Relaxed structures from a DFT study of Al substituting for Si at the coincidence interface of C54 TiSi2(001) with Ta-terminated WC-type TaN(0001)

They can include metastable forms and reference structures, such as a clean host or a free molecule. Learned potentials proposed many of the starting structures, and made any amorphous part.

A periodic cell (AlN57Si83Ta76Ti42), relaxed in r2SCAN with the first 59 atoms held:
259
Lattice="11.873 4.1324 0 2.3153 12.3972 0 0.4343 0.3208 24.1686" pbc="T T T"
Si 9.677 5.184 0.043
Si 1.862 6.778 0.019
Si 11.534 9.243 0.044
Si 6.886 9.517 0.03
Si 9.254 13.651 0
Si 4.654 2.365 0.056
Si 4.646 5.151 0.074
Si 6.914 6.719 0.055
Si 11.966 6.687 0.053
Ti 7.105 4.066 0.214
Ti 4.449 7.797 0.209
Si 2.211 9.549 0.192
Ti 6.93 12.13 0.25
Si 11.642 14.684 0.176
Ti 2.358 3.856 0.275
Ti 9.185 8.05 0.252
Ti 11.47 12.011 0.262
Ti 2.332 12.211 0.251
Si 2.337 1.17 0.476
Si 9.191 10.695 0.472
N 4.454 2.196 20.539
N 1.575 2.393 20.547
N 8.96 4.377 20.502
N 6.085 4.59 20.497
N 3.201 4.788 20.518
N 10.556 6.762 20.51
N 7.686 6.989 20.485
N 4.837 7.207 20.481
N 1.982 7.398 20.511
N 12.201 9.172 20.499
N 9.325 9.377 20.541
N 6.466 9.595 20.469
N 3.54 9.807 20.475
N 8.063 11.978 20.526
N 5.159 12.203 20.525
N 12.563 14.166 20.527
N 9.671 14.342 20.477
N 14.159 16.542 20.509
N 10.945 11.767 20.552
Ta 7.452 3.585 21.884
Ta 4.952 8.907 21.865
Ta 6.556 11.261 21.943
Ta 8.157 13.649 21.947
Ta 4.6 3.892 22.011
Ta 1.677 4.059 21.974
Ta 11.893 5.793 21.985
Ta 8.993 6.063 21.969
Ta 6.201 6.26 21.992
Ta 3.402 6.442 21.974
Ta 10.73 8.451 21.969
Ta 7.803 8.623 21.984
Ta 2.095 9.028 22.011
Ta 12.369 10.837 21.98
Ta 3.634 11.432 21.972
Ta 11.091 13.462 21.982
Ta 12.641 15.888 22.016
Ta 2.965 1.464 22.104
Ta 9.436 11.041 22.095
Si 5.025 10.939 24.163
Ti 3.359 5.929 2.213
Ti 8.181 5.931 2.21
Si 8.248 3.191 2.306
Si 5.747 4.524 2.284
Si 10.54 4.513 2.311
Si 0.973 4.56 2.293
Si 5.795 7.332 2.284
Si 10.564 7.307 2.268
Si 3.293 8.665 2.297
Ti 5.722 10.058 2.284
Si 12.858 11.479 2.325
Ti 8.132 14.2 2.305
Ti 1.026 1.83 2.396
Si 3.485 3.16 2.382
Si 8.053 8.705 2.36
Ti 10.51 10.034 2.393
Si 3.422 11.462 2.379
Si 8.099 11.478 2.422
Si 5.762 12.793 2.427
Si 10.434 12.801 2.405
Ti 12.865 14.196 2.373
Si 3.355 4.562 4.445
Si 8.115 4.56 4.442
Ti 5.771 5.924 4.436
Ti 10.536 5.93 4.437
Si 3.422 7.294 4.435
Si 8.188 7.3 4.423
Si 5.699 8.652 4.422
Si 1.006 0.407 4.482
Ti 3.417 1.81 4.523
Si 1.067 3.225 4.506
Si 5.842 3.206 4.461
Si 10.476 8.633 4.487
Ti 3.359 10.041 4.457
Ti 8.112 10.055 4.494
Ti 12.883 10.058 4.472
Si 5.762 11.42 4.479
Si 10.514 11.448 4.495
Si 8.078 12.836 4.506
Si 12.837 12.806 4.482
Ti 10.485 14.225 4.483
Si 12.878 15.592 4.482
Ti 6.942 7.993 6.541
Si 2.16 2.489 6.645
Si 6.93 2.489 6.637
Ti 4.58 3.838 6.567
Ti 9.341 3.866 6.613
Si 6.948 5.234 6.631
Si 11.752 5.289 6.585
Si 4.532 6.588 6.58
Si 9.283 6.566 6.567
Ti 2.182 7.964 6.589
Ti 11.693 7.997 6.637
Si 4.585 9.352 6.554
Si 9.349 9.385 6.589
Si 2.155 10.738 6.576
Si 11.662 10.731 6.596
Si 6.908 10.772 6.591
Ti 4.556 12.137 6.576
Ti 9.309 12.149 6.609
Si 6.97 13.539 6.643
Si 11.703 13.515 6.588
Si 2.259 5.225 6.654
Si 6.919 9.399 8.646
Si 4.578 10.712 8.645
Si 2.307 1.092 8.711
Si 6.889 6.66 8.679
Ti 9.327 7.961 8.678
Si 2.231 9.387 8.673
Si 9.245 10.731 8.683
Ti 11.688 12.128 8.698
Ti 14.031 16.283 8.678
Si 4.579 2.509 8.785
Si 9.382 5.236 8.785
Al 4.594 5.259 8.785
Si 2.148 6.588 8.773
Si 11.65 6.609 8.797
Ti 4.536 8.029 8.759
Si 11.674 9.425 8.765
Ti 6.948 12.135 8.783
Si 9.381 13.521 8.775
Si 11.675 14.84 8.751
Ti 2.133 3.841 8.871
Ti 7.038 3.845 8.859
Si 7.998 8.6 10.601
Si 3.475 11.496 10.597
Ti 1.177 1.786 10.811
Ti 7.989 5.965 10.801
Ti 10.272 9.938 10.823
Ti 5.752 10.043 10.822
Ti 13.026 14.275 10.815
Ti 3.201 5.718 10.925
Si 12.903 11.607 10.873
Si 10.459 12.611 10.894
Ti 8.24 14.388 10.863
Si 3.472 3.089 10.994
Si 8.5 3.104 11.028
Si 10.791 4.616 11.024
Si 5.707 4.651 11.039
Si 10.329 7.177 11.029
Si 5.641 7.385 11.006
Si 5.778 12.688 11.03
Si 3.398 8.566 11.066
Si 12.522 8.823 11.068
Si 8.07 11.589 11.088
Ta 7.827 8.655 13.147
Ta 3.665 11.467 13.138
Ta 2.983 1.498 13.243
Ta 12.357 10.766 13.229
Ta 11.024 13.496 13.222
Ta 7.371 3.671 13.262
Ta 4.579 3.862 13.263
Ta 1.782 4.048 13.278
Ta 11.935 5.801 13.275
Ta 9.112 6.059 13.264
Ta 6.19 6.236 13.252
Ta 10.752 8.444 13.266
Ta 4.942 8.868 13.291
Ta 2.02 9.04 13.264
Ta 9.475 11.073 13.266
Ta 6.538 11.254 13.3
Ta 12.591 15.796 13.255
Ta 3.342 6.515 13.391
Ta 8.146 13.588 13.362
N 1.585 2.396 14.736
N 8.94 4.37 14.724
N 10.585 6.78 14.744
N 7.712 6.987 14.694
N 12.24 9.137 14.737
N 9.332 9.378 14.693
N 6.449 9.587 14.714
N 3.545 9.813 14.711
N 10.949 11.772 14.715
N 5.154 12.203 14.709
N 12.545 14.149 14.727
N 9.658 14.381 14.736
N 14.147 16.531 14.694
N 4.465 2.194 14.755
N 6.066 4.597 14.752
N 3.217 4.812 14.769
N 4.855 7.205 14.77
N 1.924 7.413 14.766
N 8.056 11.95 14.769
Ta 7.829 8.649 16.143
Ta 3.664 11.474 16.143
Ta 2.965 1.463 16.177
Ta 7.466 3.644 16.167
Ta 4.583 3.858 16.188
Ta 1.709 4.07 16.183
Ta 11.96 5.815 16.167
Ta 9.083 6.041 16.16
Ta 6.211 6.261 16.171
Ta 3.326 6.473 16.196
Ta 10.705 8.429 16.168
Ta 4.943 8.87 16.165
Ta 2.054 9.085 16.17
Ta 12.317 10.821 16.173
Ta 9.44 11.033 16.174
Ta 6.553 11.253 16.172
Ta 11.048 13.427 16.165
Ta 8.166 13.643 16.189
Ta 12.656 15.824 16.16
N 4.463 2.188 17.637
N 1.587 2.404 17.633
N 8.967 4.369 17.612
N 6.085 4.585 17.621
N 3.205 4.798 17.636
N 10.582 6.762 17.619
N 7.707 6.985 17.611
N 4.828 7.2 17.619
N 1.941 7.415 17.629
N 12.201 9.153 17.626
N 9.323 9.374 17.619
N 6.446 9.591 17.608
N 3.553 9.814 17.607
N 10.937 11.761 17.625
N 8.057 11.975 17.629
N 5.164 12.201 17.62
N 12.548 14.156 17.619
N 9.669 14.368 17.622
N 14.159 16.546 17.613
Ta 4.942 8.869 19.047
Ta 2.963 1.466 19.099
Ta 7.467 3.639 19.057
Ta 4.583 3.855 19.084
Ta 1.703 4.074 19.084
Ta 11.955 5.818 19.077
Ta 9.082 6.038 19.065
Ta 6.203 6.254 19.061
Ta 3.327 6.466 19.076
Ta 10.699 8.433 19.075
Ta 7.827 8.655 19.059
Ta 2.058 9.083 19.072
Ta 12.321 10.821 19.079
Ta 9.443 11.038 19.095
Ta 6.556 11.26 19.067
Ta 3.668 11.477 19.063
Ta 11.054 13.424 19.075
Ta 8.168 13.642 19.076
Ta 12.662 15.821 19.072

A periodic cell (AlN57Si83Ta76Ti42), relaxed in r2SCAN with the first 59 atoms held:
259
Lattice="11.873 4.1324 0 2.3153 12.3972 0 0.4343 0.3208 24.1686" pbc="T T T"
Si 9.677 5.184 0.043
Si 1.862 6.778 0.019
Si 11.534 9.243 0.044
Si 6.886 9.517 0.03
Si 9.254 13.651 0
Si 4.654 2.365 0.056
Si 4.646 5.151 0.074
Si 6.914 6.719 0.055
Si 11.966 6.687 0.053
Ti 7.105 4.066 0.214
Ti 4.449 7.797 0.209
Si 2.211 9.549 0.192
Ti 6.93 12.13 0.25
Si 11.642 14.684 0.176
Ti 2.358 3.856 0.275
Ti 9.185 8.05 0.252
Ti 11.47 12.011 0.262
Ti 2.332 12.211 0.251
Si 2.337 1.17 0.476
Si 9.191 10.695 0.472
N 4.454 2.196 20.539
N 1.575 2.393 20.547
N 8.96 4.377 20.502
N 6.085 4.59 20.497
N 3.201 4.788 20.518
N 10.556 6.762 20.51
N 7.686 6.989 20.485
N 4.837 7.207 20.481
N 1.982 7.398 20.511
N 12.201 9.172 20.499
N 9.325 9.377 20.541
N 6.466 9.595 20.469
N 3.54 9.807 20.475
N 8.063 11.978 20.526
N 5.159 12.203 20.525
N 12.563 14.166 20.527
N 9.671 14.342 20.477
N 14.159 16.542 20.509
N 10.945 11.767 20.552
Ta 7.452 3.585 21.884
Ta 4.952 8.907 21.865
Ta 6.556 11.261 21.943
Ta 8.157 13.649 21.947
Ta 4.6 3.892 22.011
Ta 1.677 4.059 21.974
Ta 11.893 5.793 21.985
Ta 8.993 6.063 21.969
Ta 6.201 6.26 21.992
Ta 3.402 6.442 21.974
Ta 10.73 8.451 21.969
Ta 7.803 8.623 21.984
Ta 2.095 9.028 22.011
Ta 12.369 10.837 21.98
Ta 3.634 11.432 21.972
Ta 11.091 13.462 21.982
Ta 12.641 15.888 22.016
Ta 2.965 1.464 22.104
Ta 9.436 11.041 22.095
Si 5.025 10.939 24.163
Ti 3.356 5.923 2.217
Ti 8.178 5.929 2.208
Si 8.246 3.188 2.304
Si 5.746 4.523 2.288
Si 10.536 4.507 2.309
Si 0.971 4.553 2.287
Si 5.79 7.326 2.287
Si 10.561 7.303 2.263
Si 3.29 8.662 2.298
Ti 5.719 10.052 2.285
Si 12.855 11.48 2.319
Ti 8.127 14.2 2.314
Ti 1.023 1.82 2.391
Si 3.481 3.16 2.388
Si 8.05 8.702 2.359
Ti 10.509 10.034 2.387
Si 3.42 11.454 2.381
Si 8.096 11.473 2.424
Si 5.758 12.787 2.427
Si 10.431 12.798 2.404
Ti 12.863 14.195 2.369
Si 8.11 4.553 4.433
Ti 5.761 5.919 4.446
Ti 10.535 5.926 4.433
Si 3.416 7.292 4.43
Si 8.181 7.296 4.421
Si 5.695 8.643 4.429
Si 1.006 0.399 4.481
Ti 3.415 1.801 4.522
Si 1.071 3.216 4.486
Si 5.824 3.209 4.481
Si 3.351 4.557 4.463
Si 10.469 8.634 4.469
Ti 3.357 10.035 4.463
Ti 8.111 10.048 4.498
Ti 12.875 10.055 4.454
Si 5.76 11.411 4.481
Si 10.507 11.444 4.496
Si 8.073 12.83 4.51
Si 12.83 12.805 4.472
Ti 10.473 14.226 4.479
Si 12.877 15.586 4.481
Ti 6.935 7.976 6.549
Si 2.156 2.479 6.639
Si 6.923 2.49 6.643
Ti 4.564 3.853 6.628
Ti 9.34 3.864 6.608
Si 2.18 5.22 6.644
Si 6.984 5.231 6.615
Si 11.749 5.284 6.584
Si 4.511 6.572 6.596
Si 9.277 6.554 6.558
Ti 2.184 7.969 6.575
Ti 11.682 7.963 6.574
Si 4.585 9.343 6.568
Si 9.362 9.364 6.6
Si 2.15 10.734 6.581
Si 11.665 10.737 6.576
Si 6.902 10.756 6.594
Ti 4.553 12.123 6.578
Ti 9.297 12.145 6.614
Si 6.964 13.528 6.645
Si 11.696 13.519 6.569
Si 6.903 9.388 8.65
Si 2.299 1.083 8.709
Si 2.124 6.612 8.739
Si 6.837 6.617 8.685
Ti 9.272 7.924 8.677
Si 2.224 9.378 8.671
Si 4.568 10.701 8.654
Si 9.279 10.701 8.687
Ti 11.672 12.169 8.677
Si 11.666 14.846 8.747
Ti 14.03 16.285 8.681
Si 4.566 2.45 8.798
Si 9.377 5.223 8.794
Si 4.602 5.263 8.776
Si 11.665 6.659 8.788
Ti 4.52 7.976 8.768
Al 11.667 9.402 8.767
Ti 6.946 12.117 8.784
Si 9.368 13.517 8.778
Ti 2.215 3.827 8.852
Ti 6.985 3.865 8.855
Si 7.98 8.608 10.602
Si 3.452 11.475 10.605
Ti 1.17 1.772 10.806
Ti 7.983 5.975 10.805
Ti 5.738 10.05 10.829
Si 12.798 11.515 10.812
Ti 12.999 14.235 10.812
Ti 3.199 5.687 10.853
Ti 10.234 9.94 10.883
Si 10.445 12.629 10.889
Ti 8.245 14.403 10.868
Si 3.463 3.057 11.012
Si 8.5 3.126 11.026
Si 10.779 4.613 11.021
Si 5.705 4.654 11.015
Si 10.323 7.193 11.021
Si 5.661 7.432 11.042
Si 5.761 12.676 11.032
Si 3.372 8.51 11.076
Si 12.498 8.821 11.098
Si 8.062 11.597 11.101
Ta 7.825 8.658 13.148
Ta 3.669 11.474 13.143
Ta 2.982 1.501 13.246
Ta 12.363 10.772 13.229
Ta 11.027 13.498 13.223
Ta 7.377 3.668 13.27
Ta 4.582 3.866 13.255
Ta 1.782 4.05 13.277
Ta 11.932 5.803 13.273
Ta 9.114 6.057 13.264
Ta 6.194 6.232 13.254
Ta 10.748 8.446 13.277
Ta 4.946 8.87 13.296
Ta 2.03 9.044 13.267
Ta 9.47 11.08 13.279
Ta 6.537 11.259 13.306
Ta 12.594 15.794 13.255
Ta 3.348 6.513 13.365
Ta 8.148 13.593 13.365
N 1.585 2.398 14.735
N 8.942 4.37 14.726
N 10.584 6.78 14.747
N 7.713 6.987 14.694
N 12.239 9.141 14.738
N 9.33 9.38 14.698
N 6.451 9.59 14.717
N 3.548 9.815 14.713
N 10.953 11.776 14.718
N 5.155 12.206 14.713
N 12.546 14.15 14.728
N 9.659 14.381 14.74
N 14.148 16.534 14.696
N 4.466 2.197 14.754
N 6.069 4.596 14.752
N 3.22 4.814 14.762
N 4.852 7.205 14.764
N 1.934 7.412 14.76
N 8.055 11.954 14.774
Ta 7.83 8.65 16.145
Ta 3.665 11.476 16.145
Ta 2.966 1.465 16.178
Ta 7.467 3.645 16.169
Ta 4.584 3.859 16.186
Ta 1.71 4.072 16.181
Ta 11.96 5.817 16.168
Ta 9.084 6.041 16.161
Ta 6.211 6.262 16.169
Ta 3.328 6.473 16.191
Ta 10.706 8.431 16.171
Ta 4.944 8.871 16.166
Ta 2.057 9.085 16.169
Ta 12.32 10.822 16.172
Ta 9.441 11.035 16.178
Ta 6.553 11.255 16.175
Ta 11.05 13.428 16.167
Ta 8.166 13.645 16.191
Ta 12.657 15.825 16.161
N 4.463 2.19 17.637
N 1.587 2.405 17.633
N 8.967 4.37 17.613
N 6.085 4.586 17.621
N 3.206 4.799 17.634
N 10.582 6.763 17.62
N 7.707 6.986 17.612
N 4.828 7.2 17.618
N 1.943 7.415 17.627
N 12.203 9.154 17.626
N 9.323 9.375 17.621
N 6.446 9.592 17.61
N 3.554 9.814 17.608
N 10.939 11.762 17.626
N 8.058 11.976 17.631
N 5.164 12.202 17.621
N 12.55 14.156 17.62
N 9.67 14.369 17.623
N 14.16 16.547 17.614
Ta 4.942 8.869 19.047
Ta 2.964 1.466 19.099
Ta 7.467 3.64 19.058
Ta 4.584 3.855 19.083
Ta 1.703 4.074 19.084
Ta 11.956 5.818 19.078
Ta 9.082 6.038 19.065
Ta 6.203 6.254 19.061
Ta 3.328 6.466 19.075
Ta 10.7 8.433 19.076
Ta 7.827 8.655 19.06
Ta 2.059 9.083 19.072
Ta 12.321 10.821 19.079
Ta 9.444 11.039 19.096
Ta 6.556 11.26 19.068
Ta 3.668 11.478 19.063
Ta 11.055 13.425 19.075
Ta 8.168 13.643 19.077
Ta 12.662 15.821 19.072

A slab (AlN57Si83Ta76Ti42), relaxed in r2SCAN with the first 59 atoms held:
259
Lattice="11.873 4.1324 0 2.3153 12.3972 0 0 0 34.83" pbc="T T F"
N 11.844 4.145 13.745
N 8.96 4.377 13.738
N 6.085 4.59 13.733
N 10.556 6.762 13.746
N 7.686 6.989 13.722
N 4.837 7.207 13.717
N 1.982 7.398 13.747
N 12.201 9.172 13.735
N 6.466 9.595 13.705
N 3.54 9.807 13.711
N 9.671 14.342 13.713
N 4.454 2.196 13.775
N 1.575 2.393 13.783
N 3.201 4.788 13.755
N 9.325 9.377 13.777
N 10.945 11.767 13.788
N 8.063 11.978 13.762
N 5.159 12.203 13.761
N 12.563 14.166 13.763
Ta 7.452 3.585 15.12
Ta 4.952 8.907 15.101
Ta 4.6 3.892 15.247
Ta 1.677 4.059 15.21
Ta 11.893 5.793 15.221
Ta 8.993 6.063 15.205
Ta 6.201 6.26 15.228
Ta 3.402 6.442 15.21
Ta 10.73 8.451 15.205
Ta 7.803 8.623 15.22
Ta 2.095 9.028 15.248
Ta 12.369 10.837 15.216
Ta 6.556 11.261 15.179
Ta 3.634 11.432 15.209
Ta 11.091 13.462 15.218
Ta 8.157 13.649 15.183
Ta 2.965 1.464 15.34
Ta 9.436 11.041 15.331
Ta 12.641 15.888 15.252
Si 10.111 5.504 17.448
Si 2.297 7.098 17.423
Si 11.968 9.564 17.449
Si 7.32 9.838 17.435
Si 5.025 10.939 17.399
Si 9.688 13.972 17.405
Si 5.088 2.686 17.46
Si 5.08 5.472 17.479
Si 7.348 7.04 17.46
Si 12.4 7.008 17.458
Ti 7.539 4.386 17.619
Ti 4.884 8.118 17.614
Si 2.646 9.87 17.597
Si 12.076 15.005 17.581
Ti 2.792 4.176 17.679
Ti 9.619 8.371 17.657
Ti 11.904 12.332 17.666
Ti 2.766 12.532 17.655
Ti 7.364 12.45 17.655
Si 2.771 1.491 17.88
Si 9.625 11.016 17.877
Al 11.162 15.093 4.42
Ta 2.971 1.464 6.511
Ta 7.436 3.665 6.503
Ta 4.582 3.864 6.506
Ta 1.707 4.078 6.5
Ta 11.973 5.822 6.508
Ta 9.087 6.045 6.495
Ta 6.198 6.257 6.501
Ta 3.327 6.47 6.505
Ta 10.698 8.433 6.509
Ta 7.822 8.649 6.5
Ta 4.94 8.861 6.497
Ta 2.065 9.076 6.496
Ta 12.314 10.814 6.508
Ta 9.435 11.032 6.509
Ta 6.552 11.258 6.502
Ta 3.68 11.478 6.506
Ta 11.048 13.39 6.508
Ta 8.162 13.644 6.499
Ta 12.702 15.841 6.505
N 4.467 2.19 7.979
N 1.59 2.412 7.983
N 11.861 4.159 7.984
N 8.97 4.376 7.969
N 6.075 4.592 7.979
N 3.206 4.8 7.979
N 10.584 6.767 7.976
N 7.706 6.983 7.971
N 4.824 7.195 7.975
N 1.946 7.411 7.975
N 12.202 9.155 7.981
N 9.32 9.375 7.982
N 6.439 9.59 7.973
N 3.559 9.804 7.972
N 10.934 11.749 7.985
N 8.05 11.981 7.977
N 5.171 12.199 7.983
N 12.556 14.151 7.971
N 9.661 14.368 7.972
Ta 2.97 1.469 9.412
Ta 7.469 3.641 9.396
Ta 4.585 3.858 9.406
Ta 1.706 4.077 9.406
Ta 11.964 5.82 9.409
Ta 9.084 6.037 9.398
Ta 6.204 6.254 9.397
Ta 3.323 6.469 9.401
Ta 10.7 8.43 9.407
Ta 7.821 8.648 9.399
Ta 4.939 8.864 9.392
Ta 2.058 9.08 9.399
Ta 12.317 10.819 9.408
Ta 9.435 11.039 9.411
Ta 6.553 11.258 9.402
Ta 3.673 11.474 9.404
Ta 11.051 13.43 9.404
Ta 8.167 13.647 9.403
Ta 12.664 15.822 9.402
N 4.823 7.195 10.845
N 6.442 9.592 10.847
N 3.555 9.807 10.849
N 4.466 2.191 10.867
N 1.589 2.409 10.869
N 11.846 4.152 10.86
N 8.968 4.367 10.85
N 6.085 4.584 10.852
N 3.205 4.799 10.859
N 10.581 6.763 10.859
N 7.703 6.98 10.851
N 1.944 7.413 10.858
N 12.2 9.154 10.862
N 9.322 9.376 10.861
N 10.935 11.762 10.864
N 8.056 11.98 10.861
N 5.171 12.204 10.863
N 12.551 14.155 10.858
N 9.669 14.369 10.853
Ta 2.965 1.468 12.335
Ta 7.467 3.639 12.29
Ta 4.583 3.855 12.314
Ta 1.704 4.075 12.317
Ta 11.957 5.819 12.316
Ta 9.082 6.037 12.302
Ta 6.201 6.252 12.295
Ta 3.327 6.464 12.304
Ta 10.699 8.433 12.313
Ta 7.825 8.654 12.3
Ta 4.942 8.866 12.282
Ta 2.059 9.081 12.307
Ta 12.321 10.821 12.314
Ta 9.442 11.04 12.332
Ta 6.557 11.261 12.303
Ta 3.67 11.477 12.305
Ta 11.054 13.424 12.311
Ta 8.168 13.643 12.307
Ta 12.662 15.821 12.31
Ti 3.793 6.252 19.617
Ti 8.614 6.255 19.617
Si 8.682 3.508 19.708
Si 6.185 4.847 19.689
Si 10.97 4.835 19.72
Si 1.408 4.88 19.689
Si 10.998 7.625 19.675
Si 6.23 7.657 19.694
Si 3.725 8.989 19.707
Ti 6.156 10.378 19.699
Si 13.296 11.81 19.726
Ti 8.562 14.519 19.715
Ti 1.458 2.144 19.797
Si 3.913 3.474 19.775
Si 8.491 9.026 19.775
Ti 10.947 10.361 19.801
Si 3.853 11.775 19.791
Si 8.535 11.795 19.833
Si 6.191 13.101 19.83
Si 10.863 13.125 19.811
Ti 13.299 14.517 19.778
Si 3.795 4.881 21.83
Si 8.551 4.878 21.828
Ti 6.199 6.25 21.843
Si 3.846 7.625 21.83
Si 8.612 7.625 21.837
Si 1.457 0.723 21.889
Ti 3.864 2.121 21.908
Si 1.501 3.546 21.88
Si 6.278 3.527 21.866
Ti 1.424 6.258 21.859
Ti 10.969 6.251 21.857
Si 6.128 8.973 21.852
Si 10.895 8.958 21.889
Ti 3.794 10.361 21.883
Ti 8.544 10.375 21.918
Si 6.204 11.742 21.904
Si 10.945 11.784 21.91
Si 8.518 13.149 21.922
Si 13.258 13.128 21.894
Ti 10.925 14.542 21.895
Si 13.323 15.908 21.885
Si 0.3 1.428 23.995
Si 2.611 2.791 23.977
Si 7.369 2.807 24.019
Ti 5.012 4.186 23.984
Ti 9.77 4.191 23.985
Si 2.666 5.579 23.956
Si 7.426 5.562 23.992
Si 4.978 6.938 23.982
Si 9.729 6.923 23.994
Ti 2.629 8.32 23.99
Ti 7.381 8.316 23.975
Ti 12.146 8.32 23.999
Si 5.032 9.698 23.997
Si 9.797 9.694 24.009
Si 2.572 11.068 24
Si 7.335 11.075 24.033
Si 12.096 11.065 24.02
Ti 4.979 12.445 24.007
Ti 9.742 12.462 24.044
Si 7.387 13.845 24.045
Si 12.139 13.856 24.044
Si 2.669 1.455 26.117
Ti 2.649 4.189 26.078
Si 5.062 5.564 26.121
Si 2.617 6.919 26.101
Si 7.366 6.931 26.1
Si 12.146 6.917 26.103
Si 2.575 9.722 26.121
Si 7.398 9.698 26.124
Si 12.178 9.68 26.14
Si 9.724 11.022 26.135
Si 4.956 11.059 26.127
Si 12.047 15.229 26.148
Si 4.983 2.826 26.156
Ti 7.41 4.189 26.186
Si 9.8 5.544 26.15
Ti 4.978 8.325 26.175
Ti 9.768 8.31 26.165
Ti 7.366 12.445 26.214
Ti 12.096 12.426 26.203
Ti 2.607 12.456 26.165
Si 9.761 13.87 26.198
Si 6.097 4.871 28.241
Ti 3.861 6.29 28.236
Ti 8.564 6.274 28.227
Si 1.569 7.497 28.234
Si 11.062 7.486 28.199
Si 6.311 7.574 28.213
Ti 10.976 10.32 28.239
Ti 6.168 10.369 28.239
Si 3.931 11.741 28.244
Si 6.026 13.223 28.245
Ti 13.19 14.53 28.236
Ti 1.454 2.119 28.254
Si 3.789 3.582 28.267
Si 1.486 4.83 28.262
Si 10.741 4.796 28.261
Si 8.426 9.024 28.255
Si 3.595 9.105 28.261
Si 8.786 11.698 28.269
Si 10.788 13.284 28.322
Ti 8.435 14.477 28.272
